the exchange reaction SiCl(CH3)3(g) + GeH4(g) → SiHCl(CH3)2(g) + GeH3CH3(g) was studied in ωB97X-D3(BJ), where its entropy change from separated reactants to the transition state on the singlet potential energy surface at 298 K and 1 bar equals -152.6 J/(mol K) and its ZPE(TS) − ΣZPE(isolated reactants) for the singlet path equals 9.7 kJ/mol.
Within r²SCAN+rVV10, the reaction Ga(CH3)3(g) → Ga(CH3)2* + CH3* (dissociative adsorption; Ga(CH3)2 goes to the N atom and CH3 to the In atom) at two top atoms that face each other across a trough (bare In and bare N) on clean InN(10-10) surface (1.61 nm² cell) is found to have a formed Ga-N bond length in the final state (FS) of 1.92 Å and a formed C-In bond length in the final state (FS) of 2.20 Å.
a single Fe adatom at a densely packed step edge of V(110) was studied in transition-state theory on r²SCAN+rVV10 with PBEsol's prefactor (remark: this method missed its lab check on barriers; the adatom is metastable, as it's lower once it enters or rearranges the surface; functionals disagree on its spin), where its hopping rate per path for step descent at 25 °C equals 8.4e-10 s⁻¹, its hopping rate per path for step descent at 100 °C equals 1.9e-05 s⁻¹, its hopping rate per path for step descent at 250 °C equals 1.8 s⁻¹ and its hopping rate per path for step descent at 400 °C equals 1100 s⁻¹.
A C atom (bonded to 3 H and Si; one of 3 alike) of intact adsorbed SiMe3Cl on clean p(2×2)-reconstructed Si0.5Ge0.5(100) surface with asymmetric dimers (coverage 0.82 per nm²) was studied in r²SCAN ΔSCF on r²SCAN+rVV10 geometries (remark: not checked against measurements; one random arrangement of the alloy; at best metastable, as a reacted form is lower), where its C 1s binding energy shift relative to C bonded to 3 H and one Si in gas-phase SiMe3Cl equals -0.43 eV, its initial-state part of the C 1s shift relative to C bonded to 3 H and Si in gaseous SiMe3Cl equals 1.11 eV and its final-state contribution to the C 1s core-level shift vs. C bonded to 3 H and Si in gas-phase SiMe3Cl equals -1.54 eV.
gaseous AsMe3 (name: trimethylarsine) was studied in binary-encounter-Bethe (BEB) theory on G0W0 levels//ωB97X-D3(BJ) (remark: not checked against measurements), where its electron energy at which the ionization cross section peaks equals 66 eV.
Within HSE06 ΔSCF on r²SCAN+rVV10 geometries, an N atom (bonded to 2 N, and to Ti of the surface) of intact adsorbed benzotriazole on OH-terminated anatase TiO2(001) (4.7 terminal OH nm⁻²) (coverage 0.78 per nm²) (remark: its lab check passed, but had no case like this; the real surface's full reconstruction is left out) is found to have a N 1s binding energy (referenced to the vacuum level of the adsorbate-free surface, calibrated to one measured line) of 406.57 eV.
An ordered monolayer of the sulfonic acid C18H38O3S (R-SO3H → RSO3* + ½ H2, R = octadecyl) on adsorbate-free Au(111) surface (3.92 molecules per nm², 2 per cell) was studied in r²SCAN+rVV10 on rev-vdW-DF2 geometries (remark: not checked against measurements; without the herringbone reconstruction), where its per-molecule reaction energy ΔEr (from the uncoated surface and gaseous reactant, ΔEr < 0 favorable) equals -1.69 eV and its φ (uncoated substrate) equals 5.30 eV.
An H atom (neighbours In at 1.74 Å (which has 4 O); nearest O at 2.63 and 3.11 Å; H at 1.71 Å) at two interstitial H from a split H2 (charge 0; as one H on metal and a hydroxyl; the metals nearest to either H are In at 1.7 Å, Zn at 2.4 Å, Zn at 2.4 Å, In at 2.8 Å and Zn at 3.4 Å) in low-density amorphous structure of InGaZnO4 at 4.75 grams per cubic centimetre was studied in HSE06 on r²SCAN geometries (remark: such values missed their lab check, which had only other elements; a learned potential made the glass; the structure isn't a minimum in HSE06), where its C_Q(²H) equals 0.059 MHz and its quadrupole asymmetry parameter η equals 0.14.
Within r²SCAN-D4//ωB97X-D3(BJ), the gas-phase ligand exchange Ru(CH3)Cp(CO)2 + AlCl3 → RuCpCl(CO)2 + Al(CH3)Cl2 (remark: not checked against measurements; the saddle lies below the separated products) is found to have a ΔH‡(298 K) relative to separated reactants on the singlet surface of 43.6 kJ/mol.
Within a mean-field microkinetic model on RPBE//rev-vdW-DF2 (worse than guessing on published processes), thermal ALD of Cu on Cu(111) from [Cu(iPr-amd)]2, then CH3CH2I, then H2 (doses: 10 Pa for 2 s then 100 Pa for 10 s then 100 Pa for 10 s, with 5 s purges, iPr-amd: N,N'-diisopropylacetamidinate) (remark: this model missed its lab check; the precursor already loosens a ligand as it lands; the model has no sink for the precursor's carbon, so any that stays limits growth; no growth of Cu; that may be false, as this functional puts deposition too far uphill) is found to have a net growth per cycle (GPC) of Cu at 100 °C of 0.00 atoms/nm², a net growth per cycle (GPC) of Cu at 200 °C of 0.00 atoms/nm² and a net growth per cycle (GPC) of Cu at 300 °C of -0.038 atoms/nm².
Within r2SCAN meta-GGA, Na on the Zr site in hexagonal zirconium boride (P6/mmm) is found to have a Na Bader charge of 0.79 e, a Na magnetic moment of 0 μ_B, a relaxation volume of 0.3 Å³, a shortest sodium-boron distance of 2.55 Å and a shortest sodium-zirconium distance of 3.15 Å.
Within harmonic transition-state theory on rev-vdW-DF2, the bond-breaking step CH3CH2I* → CH2CH2I* + hydrogen adatom on molybdenum (110) with a preadsorbed C6H6 density of 1.7 nm⁻² (1.75 nm² cell) (remark: this method missed its lab check on clean surfaces' barriers; any barrier to entering the layer is left out; the saddle is mainly another motion than the bond's breaking; may be too fast, as any rise to the separated fragments isn't counted; a reactant or product has no intact minimum; further bonds break past the saddle) is found to have a log10 of the reactive sticking coefficient at 300 °C, neglecting site blocking by the layer of 0.0.
Within ωB97M-V/SMD//B3LYP-D4, the aqueous cleavage of the Sn-O bond of Sn(CH3)(OH)2-OSn(OH)2CH3 (a cluster model of a tin-oxo resist) by Cl⁻ (3 further explicit waters, etchant at 1 mol/L, a path on which the metal first binds the new group) (remark: this method missed its lab check; the metal has fewer neighbors than in many solids, so may react far more easily than its film; the metal may hold too few waters; ωB97M-V's barriers on metals are below measured ones; forms with a further bridge, which can be much lower, were left out) is found to have a continuum solvation contribution to the Gibbs energy of activation at 25 °C of -2.6 kJ/mol, a thermal enthalpy term ΔH‡_therm of the Gibbs energy of activation at 25 °C of 1.1 kJ/mol and an entropy correction (-TΔS) to the Gibbs activation energy at 25 °C of -2.4 kJ/mol.
An O atom (bonded to 1 In and 2 Zn; 3.53 Å from the defect) at an O vacancy (charge +2; the missing O was bonded to 1 In and 3 Zn; nearest metals Zn at 1.7 Å, Zn at 1.9 Å, Zn at 2.5 Å, In at 2.7 Å and Zn at 3.3 Å) in amorphous In-Zn-O with In:Zn = 1:5 was studied in r2SCAN meta-GGA (remark: not checked against measurements; a learned potential made the glass; includes a lasting rearrangement of the glass; without the cell's charged background, about 0.2 eV higher per unit of positive charge; with the core hole its sign may differ), where its initial-state O 1s core-level binding energy shift relative to the O average in the defect-free film equals -0.13 eV and its initial-state oxygen 1s core-electron binding energy minus that of the same atom without the defect equals -0.14 eV.
Within LC-ωPBE-D3(BJ)/SMD//B3LYP-D4, HF-mediated In–P bond scission in the InP model cluster In(OH)2(H2O)-PH2 in water (2 further explicit waters, etchant at 1 mol/L, a path on which the metal first binds the new group) (remark: this method missed its lab check; the change with temperature is unreliable; the metal has fewer neighbors than in many solids, so may react far more easily than its film; the metal may hold too few waters; ωB97M-V's barriers on metals are below measured ones) is found to have a log10(k_Eyring/s⁻¹) per bond at 80 °C with 1 mol/L etchant of 1.0.
An N atom (bonded to 4 Ga at 1.86 to 2.01 Å; 3.2 Å from the defect's centre; 3.5 Å into the GaN from the interface at the N face (000-1) of GaN) at an N vacancy (charge +3; 3.6 Å into the GaN from the interface at the N face (000-1) of GaN) in a stack of pseudomorphic Al0.25Ga0.75N on GaN(0001) was studied in HSE06 ΔSCF (remark: atoms' shifts narrowly missed their lab check; one small model of the interface; the alloy is an ordered stand-in), where its ΔBE (N 1s, same atom, with defect minus without) equals 1.30 eV.
The reaction Hf* + 4 F* + 2 H(Me2amd)(g) → HfF2(Me2amd)2(g) + 2 HF(g) (Me2amd = N,N'-dimethylacetamidinate) at the added Hf atom (originally bonded to 6 F) on HfF4(100) + 1 HfF4 unit (1.52 nm² cell) was studied in HSE06-D3(BJ)//r²SCAN+rVV10 (remark: r2SCAN+rVV10 missed its lab check on which materials etch), where its energy of the overall reaction per atom removed equals 2.22 eV.
Within HSE06 hybrid DFT, an O vacancy near the interface of orthorhombic Hf0.5Zr0.5O2(100) on amorphous Al2O3 (0.1 Å into the amorphous Al2O3 from interface 2, at a site bonded to 2 Al + 1 Hf + 1 Zr, Fermi level at the VBM of orthorhombic Hf0.5Zr0.5O2, against O2 molecules) (remark: one site in one model; not checked against measurements) is found to have an E_form(q = +1) of 1.74 eV, an E_form(q = 0) of 5.80 eV and an E_form(q = -1) of 10.79 eV.
Within harmonic transition-state theory on optB88-vdW//rev-vdW-DF2, the splitting of surface-bound AlI3 into adsorbed AlI2 and one iodine adatom on the aluminum-terminated (110) face of Al3Ti precovered with 15.0 fluorine atoms per square nanometer (1.4 nm² cell) (remark: the same calculation in rev-vdW-DF2 missed its lab check on clean surfaces' barriers; the surface itself rearranges; it may split as it lands; the layer has a lower arrangement that the search missed; the layer rearranges into a higher form than its reference, and a lower one may exist; may include a further rebuilding of the surface; only an estimate, as no saddle converged; may be too fast, as any rise to the separated fragments isn't counted) is found to have a log₁₀ of the forward rate constant kf (s⁻¹) at 200 °C of -1.3, a log₁₀ of the forward rate constant kf (s⁻¹) at 300 °C of 1.1 and a log₁₀ of the forward rate constant kf (s⁻¹) at 400 °C of 2.8.
Within TASK, gold substituting for silicon with added hydrogen close to the interface between SiO2 and Si(001) (3.6 Å into the Si from interface 1) (remark: one site in one model; not checked against measurements) is found to have an E(0/-1) − EV, with EV of Si of 0.72 eV.
Within r2SCAN meta-GGA, the 11 O atoms (those within 4 Å of the defect) at an O vacancy (charge 0; the missing O was bonded to 3 In and 1 Ga; nearest metals In at 1.6 Å, In at 2.0 Å, Ga at 2.4 Å, In at 2.4 Å and In at 3.7 Å) in amorphous In-Ga-O with In:Ga = 1:1 (remark: not checked against measurements; a learned potential made the glass) is found to have a mean initial-state chemical shift in O 1s binding energy with respect to the same sites in the defect-free host of 0.01 eV.
Si–N bond cleavage in the silicon nitride cluster model Si(NHSiH3)2(NH2)-NH2 by two HF molecules in aqueous solution (3 further explicit waters, etchant at 1 mol/L, its parts already together, associative path) was studied in LC-ωPBE-D3(BJ)/SMD//B3LYP-D4 (remark: this method missed its lab check), where its relative Gibbs energy of the post-reaction complex (25 °C, separated reactants as zero) equals -108.2 kJ/mol.
monoclinic La3Cd2As6 (C2/m) (r2SCAN structure, axes b < c < a) was studied in r²SCAN + Boltzmann transport with a constant relaxation time (remark: this method missed its lab check on Hall coefficients for a constant mean free path; the mean Hall coefficient's sign depends on the scattering that is assumed; so anisotropic that a polycrystal's value can lie far from the mean; numerically unsure, as it hardly conducts in one direction), where its direction-averaged ordinary low-field Hall coefficient RH at 295 K (negative for electrons) equals 1.57 ×10⁻¹⁰ m³/C.
Within LAK on r²SCAN geometries, an O atom (bonded to 1 In and 2 Ga; 2.32 Å from the defect) at an O vacancy holding one H (charge -1; as H on metal; the missing O was bonded to 1 In, 2 Ga and 1 Zn; nearest metals Zn at 1.6 Å, Ga at 2.0 Å, Ga at 2.1 Å, In at 2.5 Å and Ga at 2.9 Å) in amorphous oxide with a metal composition of In:Ga:Zn = 2:3:1 (remark: such values missed their lab check; a learned potential made the glass; it may ionize in a larger cell; metals trap two of the electrons, and in HSE06 such forms are almost never as stable as charge +1) is found to have a C_Q(¹⁷O) of 5.88 MHz.
Within LAK on r²SCAN geometries, an O atom (neighbours Zn at 1.92 Å (which has 3 O), Ga at 1.93 Å (4 O), Zn at 2.11 Å (5 O), In at 2.17 Å (6 O); 2.55 Å from the defect) at an O vacancy holding one H (charge -1; as H on metal; the missing O was bonded to 1 In, 1 Ga and 2 Zn; nearest metals In at 1.7 Å, Zn at 2.1 Å, Zn at 2.2 Å, Ga at 2.6 Å and Ga at 3.5 Å) in amorphous oxide with a metal composition of In:Ga:Zn = 1:1:2 (remark: such values missed their lab check; a learned potential made the glass; metals trap two of the electrons, and in HSE06 such forms are almost never as stable as charge +1; the sign means little, as η is near 1) is found to have a C_Q(¹⁷O) of -1.79 MHz and a quadrupole asymmetry parameter η of 0.77.
Within RPBE on r²SCAN geometries, Fe diffusing interstitially in cubic elemental tantalum (Im-3m) (remark: not checked against measurements) is found to have a formation energy of the highest transition state for Fe migration, referenced to bulk Fe of 2.80 eV.
P trapped at a vacancy of Zr in orthorhombic zirconium disilicide (Cmcm) (P next to 2 Si and 5 Zr, one Si atom moved from its own site to a site of Zr, including the vacancy's formation, P taken from PH3 with release of H2, removed Zr referred to the pure element) was studied in r²SCAN+rVV10 on rescaled r²SCAN geometries (remark: not checked against measurements), where its energy of solution ΔE_sol (ZPE not included) equals 4.08 eV and its dissolution energy with r2SCAN zero-point correction equals 3.89 eV.
Within PBE0-D3(BJ)//ωB97X-D3(BJ), gaseous Ru(CH3)2Cl2 is found to have an energy of the singlet state with respect to the triplet state of 19.0 kJ/mol.
Within r²SCAN-D4//ωB97X-D3(BJ), the gas-phase reaction SiBr4 + CH3C(O)OH → SiBr3OC(CH3)(O) + HBr is found to have a heat of reaction ΔH at 298 K of -5.8 kJ/mol.
Within HSE06 on r²SCAN geometries, an O atom (bonded to 4 In; 3.87 Å from the defect) at an O vacancy (charge 0; the missing O was bonded to 4 In; nearest metals In at 1.6 Å, In at 1.9 Å, In at 2.0 Å, In at 2.7 Å and In at 3.6 Å) in amorphous oxide with a metal composition of In:Ga:Zn = 4:1:1 (remark: such values missed their lab check; a learned potential made the glass) is found to have a C_Q(¹⁷O) of -2.03 MHz.
Ga on As's site near the interface of HfO2 on GaAs(110) (5.2 Å into the GaAs from interface 1, the upper (110) face of GaAs against HfO2, at a site bonded to 4 Ga) was studied in TASK (remark: one site in one model; shallow levels aren't counted), where its lowest-energy charge state with the Fermi level at the GaAs valence band edge equals 0.00 e and its charge state with the lowest formation energy for EF at the CBM of GaAs equals -2 e.
Within r²SCAN ΔSCF on r²SCAN+rVV10 geometries, a surface Al atom (bonded to 4 O; 2.4 Å below the adsorbate-free surface's top heavy atom) beside intact adsorbed AlCl3 on bare amorphous Al2O3 (coverage 0.90 per nm²) (remark: its lab check passed, but had no case like this; one small patch, and a learned potential made the glass; partly dissociated, with a bond stretched by over 18%; its calibration, in a metal, may not carry over; a bond of the surface opens) is found to have an Al 2p3/2 binding energy (referenced to the vacuum level of the adsorbate-free surface, calibrated to one measured line) of 80.60 eV.